DFT results

At the mTASK level, a (110)-oriented surface of Ge5Te6 (C2/m) (thickness t = 17.5 Å) (remark: doubtful: the cells may differ in a second way, such as a distortion that only some of them made, so their differences needn't come from the stated change) shows a density of electronic states g(E) within roughly 0.2 eV on either side of the Fermi level of 0.313 states/eV per atom.
According to r2SCAN, a (001)-oriented surface of Mg5YAg6 (P2/m) (thickness t = 7.1 Å) (remark: doubtful) has a density of electronic states g(E) within roughly 0.2 eV on either side of the Fermi level of 0.557 states/eV per atom.
According to PBEsol, a (100)-oriented surface of YPd2Si2 (I4/mmm) (thickness t = 12.3 Å) has a density of electronic states g(E) within roughly 0.2 eV on either side of the Fermi level of 0.611 states/eV per atom.
At the HSE06 level, a (100) film of SrScP (about 10 Å thick (on the ordered crystal's own axes), with Zr for the outermost Sc) shows a density of electronic states g(E) within roughly 0.2 eV on either side of the Fermi level of 0.609 states/eV per atom.
According to PBEsol, a (100)-oriented surface of NbMn4P2 (P4_2/mnm) (thickness t = 10.0 Å) (remark: doubtful) has a density of electronic states g(E) within roughly 0.2 eV on either side of the Fermi level of 0.881 states/eV per atom, a degree of spin polarisation around E_F of -6.42 % and a max. atomic spin moment m_s of 3.132 μ_B.
According to HSE06, a slab model of the (110) surface of CaScAu4 (thickness ≈ 10 Å, Cu substituted for the outermost Au) has a density of electronic states g(E) within roughly 0.2 eV on either side of the Fermi level of 0.480 states/eV per atom.
According to r2SCAN+SOC, a (110)-oriented surface of MnP-type palladium monogermanide (Pnma) (thickness t = 6.1 Å) has a density of electronic states g(E) within roughly 0.2 eV on either side of the Fermi level of 0.451 states/eV per atom.
At the HSE06 level, TiW3 (R-3m) shows a density of electronic states g(E) within roughly 0.2 eV on either side of the Fermi level of 0.671 states/eV per atom and a mean magnitude of the group velocity on the Fermi surface of 5.373 10⁵ m/s.